Computed values

We ran r2SCAN meta-GGA on monoclinic Ca2Ir2In3Al [Cm] and found that its Ir–Al nearest-neighbor distance is 2.55 Å, its Ir–In nearest-neighbor distance is 2.71 Å and its Ca–Ir nearest-neighbor distance is 2.90 Å.
We ran r2SCAN meta-GGA on tetragonal LaOsGe3 [I4mm] and found that its Os–Ge nearest-neighbor distance is 2.37 Å and its La–Ge nearest-neighbor distance is 3.23 Å.
We ran r2SCAN meta-GGA on tetragonal CaScIn6 [P4/mmm] and found that its minimum In–In interatomic distance is 3.18 Å, its Sc–In nearest-neighbor distance is 3.18 Å and its Ca–In nearest-neighbor distance is 3.25 Å.
We ran r2SCAN meta-GGA on monoclinic Rb2Ti3O7 [P21/m] and found that its Ti–O nearest-neighbor distance is 1.74 Å and its Rb–O nearest-neighbor distance is 2.76 Å.
When cubic Fr2TlRhF6 [Fm-3m] is calculated with r2SCAN meta-GGA, the Rh–F nearest-neighbor distance is 2.00 Å, the Tl–F nearest-neighbor distance is 2.66 Å and the Fr–F nearest-neighbor distance is 3.31 Å.
When SrLaCuTe2S [Cmcm] is calculated with r2SCAN+rVV10, the Cu–S nearest-neighbor distance is 2.51 Å, the Cu–Te nearest-neighbor distance is 2.63 Å, the La–S nearest-neighbor distance is 2.88 Å and the Sr–S nearest-neighbor distance is 3.08 Å.
When tetragonal TiPdPt6 [P4/mmm] is calculated with r2SCAN meta-GGA, the minimum Pt–Pt interatomic distance is 2.73 Å, the Ti–Pt nearest-neighbor distance is 2.75 Å and the Pd–Pt nearest-neighbor distance is 2.78 Å.
We ran r2SCAN meta-GGA on tetragonal Ti4RhZn [P4/mmm] and found that its Ti–Rh nearest-neighbor distance is 2.68 Å and its Ti–Zn nearest-neighbor distance is 2.74 Å.